Simulation summary

Ti2NbIn (Cmcm); r2SCAN+SOC; DOS within ~0.2 eV of EF: 0.950 states/eV per atom
Zr2In (P63/mmc, hexagonal), (10-10) surface plane, 8.7 Å thin film; r2SCAN+rVV10+SOC; vacuum work function: 3.9 eV
Pb3CdS4 (Imm2, orthorhombic), (100) surface plane, 10.1 Å thin film; optB88-vdW; E_vac − E_VBM: 5.0 eV
Mg2TaAlB8 (P6/mmm, hexagonal); revTPSS; DOS within ~0.4 eV of EF: 0.155 states/eV per atom
Au6Cu3Ga2 (P-1, triclinic), (100) surface plane, 9.1 Å thin film; PBEsol (remark: doubtful); DOS within ~0.2 eV of EF: 0.356 states/eV per atom
CuAsSe2 (Pnma, orthorhombic), neutral Cu-on-As antisite, supercell of 32 atoms; rVV10; average nearest-neighbor outward relaxation at the defect site: 0.037 Å; maximum host-atom displacement: 0.164 Å
Cs3HSe2O8 phase III, P incorporated on the O sublattice (site 2 of 3), x_P = 12.5%; r2SCAN0; computed max. energy gap near EF: 3.701 eV; computed energy gap between occupied and unoccupied states: 3.701 eV; net spin magnetic moment per cell: 1 μB; maximum spin magnetic moment on a single atom: 0.136 μB
SrCaGe (P4/nmm, tetragonal); SevenNet-l3i5 (machine-learned potential); B0: 31 GPa
In3AsS3 (Cm); PET-OMat-S (machine-learned potential); ΔEf: -0.4 eV/atom
Ba2RuIrGa6 (Fm-3m, cubic), Al incorporated on the Ga sublattice, site fraction 1/24; HSE06; energy of substitution: 0.0 eV
MgTi2Pt2 (P4/mbm, tetragonal), (100) surface plane, 3.8 Å thin film; HSE12s (remark: doubtful: it includes the strain energy of another functional's geometry); surface energy: 1.9 J m-2
Ba2HfOS3 (Immm, orthorhombic); LDA (remark: doubtful: it includes the strain energy of another functional's geometry); ΔEf: -2.5 eV/atom
Ca5As3 (P63/mcm), Ta substituting for Ca (14-fold site), 1 in 20; MACE-MPA-0 (machine-learned potential); energy of substitution: 3.9 eV
Cd2Hg2STe3 (Pmm2, orthorhombic), neutral vacant Te site (site 2 of 3), 32-atom host supercell, chemical potentials taken from the elemental phases; BEEF-vdW (remark: doubtful: it includes the strain energy of another functional's geometry); defect formation enthalpy ΔHf: 0.8 eV
Y6PtIn2 (P-62m), Hf substituting for Y (14-fold site), 1 in 18; r2SCAN; DOS within ~0.4 eV of EF: 1.186 states/eV per atom
Ti2Pt2Se7Te (Pm), neutral Se vacancy (site 6 of 7), 24-atom cell, from the pure elements; r2SCAN (remark: doubtful: it includes the strain energy of another functional's geometry); defect formation enthalpy ΔHf: 1.7 eV
WC-type RuB; optB86b-vdW; DOS within ~0.4 eV of EF: 0.307 states/eV per atom
MnRu3 (Pmmn, orthorhombic), (001) surface plane, 9.2 Å thin film; r2SCAN; mean NN distance: 2.541 Å; distance between the top and bottom atomic planes of the slab: 7.513 Å; separation of the closest pair of atoms: 2.519 Å
TiMnFePt (F-43m, cubic); r2SCAN; total magnetic moment per atom: 1.2 μB per atom
ScZr3Rh12 (P4/mmm, tetragonal), W incorporated on the Zr sublattice (site 2 of 2), site fraction 1/6; PBEsol+DMFT; maximum PM-phase persistent d-shell moment: 0.076 μB; max. instantaneous d moment: 1.262 μB
SrNi2F6 (P-31m), Pt substituting for Ni, 1 in 6; HSE12s; computed max. energy gap near EF: 4.712 eV; computed energy gap between occupied and unoccupied states: 4.712 eV; net spin magnetic moment per cell: 12 μB; maximum spin magnetic moment on a single atom: 1.836 μB
CuC4NH3I (P-1, triclinic); MACE-MPA-0+D3(BJ) (machine-learned potential); lowest ω_opt(Γ) (< 0 if imaginary): 51.49 cm⁻¹
V5Mn6Ge (Cmmm); PBEsol; polycrystalline P-wave velocity: 7.256 km s⁻¹; isotropic aggregate VS: 3.935 km s⁻¹; elastic Debye temperature θD: 579.9 K
HfTaTi2Se8 (Cm); r2SCAN; DOS within ~0.4 eV of EF: 0.379 states/eV per atom
CaLaAgTe3 (P21/m, monoclinic), (110) surface plane, 7.7 Å thin film; HSE12s; E_vac − E_VBM: 4.8 eV
Pd6SnTe2 (P-62m, hexagonal), (10-10) surface plane, 6.4 Å thin film; HSE06; vacuum work function: 4.6 eV
Sc3RhCu2, (10-10)-oriented slab, ~8 Å slab cut parallel to the {211} planes of the cubic parent structure; PBEsol; lattice parameter a: 4.530 Å; lattice constant b: 11.10 Å; mean NN distance: 2.628 Å; height difference Δz between the highest and lowest atoms: 6.488 Å
Sc6Ga2N (Fm-3m, cubic), (111) surface plane, 20.1 Å thin film; SOGGA (remark: doubtful: it includes the strain energy of another functional's geometry); surface energy: 1.5 J m-2
HfZrTi6Mn4 (I4/mmm, tetragonal); r2SCAN; density: 7.001 g/cm3; mean NN distance: 2.610 Å; lattice parameter a: 4.260 Å; lattice parameter c: 20.30 Å; Zr–neighbour distance averaged over the 12 closest atoms: 3.060 Å; Hf–neighbour distance averaged over the 12 closest atoms: 3.060 Å
Ge2Bi2STe4 (R3m), neutral Bi-on-Ge antisite (next to 3 S), 36-atom cell, from the pure elements; rVV10; defect formation enthalpy ΔHf: -0.1 eV
ZrPt4S5Se5 (Cm, monoclinic), nanosheet, 1-layer; HSE06+D3(BJ) (remark: doubtful); CBM depth below vacuum: 4.6 eV
La2GaTe (R-3m); PBEsol; ΔEf: -1.0 eV/atom